DFT results

PET-OMat-S (machine-learned potential) predicts that orthorhombic As2Ga3InSb2 (Amm2) (+3% biaxial strain in the (010) plane) has an E_strained − E_unstrained of 15.39 meV per atom and a direction-averaged in-plane stress σip (positive for tension) of 2.757 GPa. PET-MAD-S 1.6+D3(BJ) (machine-learned potential) gives trigonal S5Se3Sn4 (P3m1) (-1.5% biaxial strain in the (0001) plane) an E_strained − E_unstrained of 5.149 meV per atom and a direction-averaged in-plane stress σip (positive for tension) of -2.347 GPa.